{"compound": "TiMnNi2Ir2Al2", "space_group": "P-4m2, No. 115", "method": "r2SCAN", "ε′(633 nm)": 7.4, "imaginary permittivity ε″ at 633 nm": 25}
{"compound": "xenotime-type LuAsO4", "method": "r2SCAN", "absolute value of eQV_zz/h at the arsenic nucleus [MHz]": 26.9, "highest nuclear quadrupole resonance frequency of arsenic [MHz]": 13.4, "oxygen electric field gradient (Vzz) [×10²¹ V/m²]": 12.8, "asymmetry parameter η of the O EFG tensor": 0.13, "absolute value of eQV_zz/h at the oxygen nucleus [MHz]": 7.91, "highest nuclear quadrupole resonance frequency of oxygen [MHz]": 2.37}
{"compound": "Sc2MoAg", "space_group": "P4/mmm, No. 123", "method": "r2SCAN", "absolute value of eQV_zz/h at the molybdenum nucleus [MHz]": 4.13, "highest nuclear quadrupole resonance frequency of molybdenum [MHz]": 1.24, "silver electric field gradient (Vzz) [×10²¹ V/m²]": -9.56, "asymmetry parameter η of the Ag EFG tensor": 0.02}
{"compound": "RbPbAsO4", "space_group": "P21/m", "method": "r2SCAN", "a-axis electron effective mass [m_e]": 0.49, "electron effective mass along b [m_e]": 0.69}
{"compound": "Nb2MoRh", "space_group": "P4/mmm", "method": "r2SCAN", "ε′(633 nm)": -6.8, "imaginary permittivity ε″ at 633 nm": 49}
{"compound": "Rb3SrNp2O9", "space_group": "P3m1, No. 156", "method": "r2SCAN+U", "net magnetization [Bohr magnetons per atom]": 0.07}
{"compound": "La3SbSe6", "space_group": "Cmc21, No. 36", "method": "r2SCAN+rVV10", "mean Bader effective charge QB of La [e]": 1.86, "mean Bader effective charge QB of Sb [e]": 0.99, "mean Bader effective charge QB of Se [e]": -1.09}
{"compound": "YAgHfS4", "space_group": "Imma, No. 74", "method": "r2SCAN", "Bader volume averaged over Ag sites [Å³]": 23.1, "Bader volume averaged over Y sites [Å³]": 14.3, "Bader volume averaged over Hf sites [Å³]": 12.4, "Bader volume averaged over S sites [Å³]": 28.6}
{"compound": "Rb2NaCeF6", "space_group": "I4/m, No. 87", "method": "r2SCAN+U", "mean Bader effective charge QB of Rb [e]": 0.90, "mean Bader effective charge QB of Na [e]": 0.90, "mean Bader effective charge QB of Ce [e]": 2.27, "mean Bader effective charge QB of F [e]": -0.83}
{"compound": "La2PaN4", "space_group": "Pbam", "method": "r2SCAN", "calculated E_gap [eV]": 0.00}
{"compound": "CaTiTeO6", "space_group": "P-31c", "method": "r2SCAN", "average volume per atom [Å^3/atom]": 12.8}
{"compound": "TaRhPt2", "space_group": "Amm2, No. 38", "method": "r2SCAN", "plasma energy [eV]": 1.96, "rms Fermi velocity ⟨v_F²⟩^(1/2) [×10⁵ m/s]": 2.68, "interconnect figure of merit ρλ [×10⁻¹⁶ Ω m²]": 42.5, "ωp,min [eV]": 1.80, "maximum plasma frequency [eV]": 2.07, "ρλ product along the best axis [×10⁻¹⁶ Ω m²]": 41.1}